Computed values

We ran r2SCAN + SOC on Nb2LaRb2O7 [Cmcm, #63] (r2SCAN-relaxed structure, c < b < a) and found that its specific Sharvin conductance, (111) plane is 0.188 ×10¹⁵ S/m².
When HfOsSi [Ima2] (r2SCAN structure, axes c < a < b) is calculated with LAK, the specific Sharvin conductance, (001) plane is 0.152 ×10¹⁵ S/m², the specific Sharvin conductance, (100) plane is 0.316 ×10¹⁵ S/m², the specific Sharvin conductance, (010) plane is 0.113 ×10¹⁵ S/m², the specific Sharvin conductance, (110) plane is 0.288 ×10¹⁵ S/m², the specific Sharvin conductance, (101) plane is 0.250 ×10¹⁵ S/m² and the specific Sharvin conductance, (011) plane is 0.152 ×10¹⁵ S/m².
When Pd2B [Pnnm, #58] is calculated with PBEsol (remark: not checked against measurements), the specific Sharvin conductance, (001) plane is 0.433 ×10¹⁵ S/m², the specific Sharvin conductance, (100) plane is 0.592 ×10¹⁵ S/m², the specific Sharvin conductance, (010) plane is 0.869 ×10¹⁵ S/m², the specific Sharvin conductance, (110) plane is 0.705 ×10¹⁵ S/m², the specific Sharvin conductance, (101) plane is 0.522 ×10¹⁵ S/m² and the specific Sharvin conductance, (011) plane is 0.549 ×10¹⁵ S/m².
We ran HSE06 on Ga3Pt2 [P-3m1, #164] (r2SCAN-relaxed structure) and found that its specific Sharvin conductance, (0001) plane is 0.338 ×10¹⁵ S/m², its specific Sharvin conductance, (10-10) plane is 0.507 ×10¹⁵ S/m², its specific Sharvin conductance, (11-20) plane is 0.496 ×10¹⁵ S/m² and its specific Sharvin conductance, (10-11) plane is 0.471 ×10¹⁵ S/m².
We ran r2SCAN on Pt2SrAs2 [P4/nmm, #129] (r2SCAN-relaxed structure) and found that its specific Sharvin conductance, (001) plane is 0.227 ×10¹⁵ S/m², its specific Sharvin conductance, (100) plane is 0.555 ×10¹⁵ S/m², its specific Sharvin conductance, (110) plane is 0.552 ×10¹⁵ S/m², its specific Sharvin conductance, (101) plane is 0.521 ×10¹⁵ S/m² and its specific Sharvin conductance, (111) plane is 0.538 ×10¹⁵ S/m².
We ran r2SCAN + SOC on LiBaGe2 [Pnma] (r2SCAN structure, axes b < a < c) and found that its specific Sharvin conductance, (111) plane is 0.217 ×10¹⁵ S/m².
When SnNi2P [Pnma, #62] (structure optimized with r2SCAN, axes chosen so that a > c > b) is calculated with LAK, the specific Sharvin conductance, (111) plane is 0.565 ×10¹⁵ S/m².
When jacutingaite (Pt2HgSe3) (r2SCAN-relaxed structure) is calculated with HSE06 (remark: this method found a gap on its coarse mesh, which may be false), the specific Sharvin conductance, (0001) plane is 0.0789 ×10¹⁵ S/m², the specific Sharvin conductance, (10-10) plane is 0.0983 ×10¹⁵ S/m², the specific Sharvin conductance, (11-20) plane is 0.0985 ×10¹⁵ S/m² and the specific Sharvin conductance, (10-11) plane is 0.0875 ×10¹⁵ S/m².
We ran HSE06 on HgCsBr3 [Pm-3m, #221] (r2SCAN-relaxed structure) (remark: without dispersion, so weakly bound layers or chains may lie too far apart; its Fermi surface is small, so slight doping could change this greatly) and found that its specific Sharvin conductance, (001) plane is 0.0219 ×10¹⁵ S/m², its specific Sharvin conductance, (110) plane is 0.0244 ×10¹⁵ S/m² and its specific Sharvin conductance, (111) plane is 0.0247 ×10¹⁵ S/m².
When CsCl-type RhMg is calculated with r2SCAN + SOC (remark: not checked against measurements), the specific Sharvin conductance, (001) plane is 0.954 ×10¹⁵ S/m², the specific Sharvin conductance, (110) plane is 0.960 ×10¹⁵ S/m², the specific Sharvin conductance, (111) plane is 0.993 ×10¹⁵ S/m² and the ⟨G/A⟩ in the ballistic limit, averaged over all plane normals is 0.965 ×10¹⁵ S/m².
When SrPdGe3 [I4mm] (r2SCAN structure) is calculated with r2SCAN, the specific Sharvin conductance, (001) plane is 0.384 ×10¹⁵ S/m², the specific Sharvin conductance, (100) plane is 0.525 ×10¹⁵ S/m², the specific Sharvin conductance, (110) plane is 0.524 ×10¹⁵ S/m², the specific Sharvin conductance, (101) plane is 0.511 ×10¹⁵ S/m² and the specific Sharvin conductance, (111) plane is 0.515 ×10¹⁵ S/m².
When D022 NbPd3 [I4/mmm] is calculated with r2SCAN + SOC (remark: not checked against measurements), the specific Sharvin conductance, (001) plane is 0.451 ×10¹⁵ S/m², the specific Sharvin conductance, (100) plane is 0.586 ×10¹⁵ S/m², the specific Sharvin conductance, (110) plane is 0.628 ×10¹⁵ S/m², the specific Sharvin conductance, (101) plane is 0.559 ×10¹⁵ S/m², the specific Sharvin conductance, (111) plane is 0.609 ×10¹⁵ S/m² and the ⟨G/A⟩ in the ballistic limit, averaged over all plane normals is 0.556 ×10¹⁵ S/m².